DFT results

| formula | symmetry | system | functional | remark | result |
|---|---|---|---|---|---|
| monoclinic V2TaC2 | C2/c, monoclinic | - | MACE-MPA-0 (machine-learned potential) | - | lowest Γ-point phonon frequency excluding acoustic modes (imaginary reported as negative) 115.8 cm⁻¹ |
| rhombohedral Sn7S2SeTe4 | R3m, rhombohedral | - | DFT-r2SCAN | without LO-TO splitting | top zone-centre optical mode 206 cm⁻¹ |
| RbNiSe2 | I-4m2 | - | DFT-r2SCAN | - | electronic density of states near the Fermi level (within about 0.2 eV) 0.678 states/eV per atom; mean carrier speed at the Fermi energy 4.070 10⁵ m/s |
| rhombohedral CdAlPSe | R3m, rhombohedral | - | DFT-PBEsol | - | elastic constant C13 43.41 GPa; elastic constant C33 132.3 GPa; elastic constant C44 24.36 GPa; Poisson's ratio from the Hill-averaged bulk and shear moduli 0.315; longitudinal acoustic velocity (polycrystalline average) 4.911 km/s; speed of sound (shear waves, polycrystal) 2.550 km/s |
| monoclinic Mg3HfTi2N6 | C2/m, monoclinic | - | DFT-PBEsol | - | speed of sound (shear waves, polycrystal) 5.109 km/s; θ_D^el 775.1 K |
| hexagonal Xe | P63/mmc, hexagonal | pressurized to 4.5 GPa | HSE06+D3 | - | V/N 42.0 Å³/atom |
| tetragonal Rb3AgMg4Sb4 | I4mm, tetragonal | - | PET-OMAD-S (machine-learned potential) | - | V/N 31.9 Å³/atom |
| orthorhombic AlScIn2N4 | Cmmm, orthorhombic | - | WC | - | E_f -0.82 eV atom⁻¹ |
| monoclinic Li4TiSnO6 | C2/m, monoclinic | - | DFT-r2SCAN | - | average distance d_avg from Sn to the 6 nearest atoms 2.067 Å; average distance d_avg from Ti to the 6 nearest atoms 1.980 Å |
| trigonal AgLiZnTe2 | P3m1, trigonal | - | optB86b-vdW | - | E_f -0.39 eV atom⁻¹ |
| tetragonal Ta5Rh | P4/mmm, tetragonal | - | DFT-HSE06 | without LO-TO splitting | top zone-centre optical mode 193 cm⁻¹ |
| tetragonal MgTi2Rh | P4mm, tetragonal | pressurized to 6 GPa | DFT-PBEsol | without LO-TO splitting | top zone-centre optical mode 327 cm⁻¹ |